First-principles data

formula; case; functional; d(H–H) at the TS (bond formed) [angstrom]; TS bond length of the shorter of the two Si–H bonds that are cleaved [angstrom]; TS bond length of the longer of the two Si–H bonds that are cleaved [angstrom]; lower limit of the transition-state imaginary frequency [cm^-1]
otherwise hydrogen-covered silicon (001)-(2×1) surface with a germanium top layer; "reaction SiH2* → Si* + H2(g) (elimination from an adsorbed fragment; the group's H leaves with one of its own H atoms) bridging neighbouring atoms of two dimers in one row (Ge and Ge), 2.36 nm² cell"; r²SCAN+rVV10; 1.08; 1.59; 1.64; 995